First-principles data

Task: estimate the PBEsol result for orthorhombic ScCrH2 [Pmmm] (-1% uniaxial strain along [001]) (remark: without LO-TO splitting).
Answer: highest optical phonon frequency at Γ 1465 1/cm

Q: What does PBE give for an atomically thin sheet of LuLaTe6 (-0.75% biaxial strain in its plane) (remark: doubtful)?
A: The DOS within ~0.2 eV of EF is 0.238 states/eV per atom.

Task: estimate the MACE-MPA-0 (machine-learned potential) result for TiO2 [Pnma] (-1.5% biaxial strain in the (001) plane) (remark: doubtful).
Answer: strain energy 2.429 meV/atom and direction-averaged in-plane stress σip (positive for tension) -1.487 GPa

Task: estimate the PBEsol result for rhombohedral Zr3Sn3N8 [R-3m].
Answer: density 6.623 g/cc, average distance from each atom to its closest neighbor 2.105 Å, unit cell dimension a 6.388 Å, cell parameter along the c axis 15.79 Å and average nearest-neighbor distance at the 6-coordinate Sn site 2.198 Å

Task: estimate the PBE result for elpasolite (dipotassium sodium hexafluoroaluminate) (-1% biaxial strain in the (111) plane) (remark: doubtful).
Answer: orientationally averaged effective hole mass (harmonic average) 3.942 m_e

Task: estimate the PBEsol result for monoclinic VNbMo2 [P2/m] (remark: without LO-TO splitting).
Answer: highest optical phonon frequency at Γ 276 1/cm

Task: estimate the PBEsol+D3 result for tetragonal MgSnO2 [P4mm] (on the lattice of CdSnO2) (remark: doubtful).
Answer: orientationally averaged effective hole mass (harmonic average) 1.045 m_e

Q: What does r²SCAN give for rhombohedral Cu2SnMoSe6 [R3]?
A: The DOS within ~0.2 eV of EF is 0.400 states/eV per atom.

Task: estimate the PBEsol result for BiRuO3 [R3m].
Answer: DOS within ~0.2 eV of EF 0.599 states/eV per atom

Q: What does HSE06@PBE give for orthorhombic Y2Se2HI [Pmm2]?
A: The calculated smallest valence-to-conduction band gap at the same k-point is 1.255 eV.

Q: What does LDA give for trigonal ordered InTe0.25Se0.25S0.5 [P3m1]?
A: The ΔHf is -0.49 eV atom⁻¹.

Task: estimate the r²SCAN result for Ca3Pb [Pm-3m] (+2% biaxial strain in the (110) plane).
Answer: strain energy 5.580 meV/atom and direction-averaged in-plane stress σip (positive for tension) 1.400 GPa

Task: estimate the LDA result for WC-type molybdenum phosphide (-2.4% biaxial strain in the (0001) plane, other dimensions held).
Answer: lowest q = 0 optical phonon frequency ν_opt (minus sign if imaginary) 444.5 1/cm

Q: What does r²SCAN give for InPbSi [P63/mmc]?
A: The average volume per atom is 24.6 A^3/atom.

Q: What does PET-OMat-S (machine-learned potential) give for tetragonal Fe3Pt2Ni3 [P-4m2]?
A: The ΔHf is -0.15 eV atom⁻¹.

Task: estimate the PET-OMat-S (machine-learned potential) result for FeNiB2 [P21/m] (-0.8% uniaxial strain along [001]).
Answer: strain energy 0.391 meV/atom and applied uniaxial stress (σ > 0 for tension) -1.952 GPa